DFT results

When a (100) slab of HfSi2C3 in Imm2 (slab thickness = 6.4 Å) is calculated with r2SCAN+D3(BJ), the ionisation energy is 4.51 eV.

We ran HSEsol on a (100) slab of NaCdPS4 in I-4 (slab thickness = 9.6 Å) and found that its ionisation energy is 6.60 eV.

When the (100) surface of Na3VBr6 in C2 (13.4 Å film) is calculated with r²SCAN, the ionisation energy is 6.02 eV.

When a neutral fluorine-site vacancy (V_F) (site 6 of 6) in a sheet of MnTa2F12 (calculated in a cell of 30 atoms) is calculated with r²SCAN, the ionisation energy is 5.80 eV.

When the (001) surface of Tl2ReCl2Br4 in C2/m (17.7 Å film) is calculated with r²SCAN (remark: not the ground state), the ionisation energy is 6.11 eV.

We ran r2SCAN+rVV10 on a (001) slab of IrAsTe in P213 (slab thickness = 6.2 Å) and found that its ionisation energy is 5.08 eV.

We ran HSE12 on a (001) slab of SrZrO3 in C2/c (slab thickness = 11.1 Å) and found that its ionisation energy is 6.46 eV.

We ran GGA-PBEsol on a (100) slab of PbFCl-type GdOCl (slab thickness = 5.8 Å) and found that its ionisation energy is 5.47 eV.